Simulation summary

MACE-MPA-0 (machine-learned potential) gives ScGaLu2O6 [P4/mmm] (at 10 GPa) a mean atomic volume of 11.2 Å^3/atom.

PBE gives RuHfCa2O6 [P4/mmm] (remark: doubtful) a DOS near E_F (about ±0.2 eV) of 0.263 states/eV per atom, a spin polarization P close to the Fermi level of -48.66 % and a largest local magnetic moment (spin contribution) of 1.400 μ_B.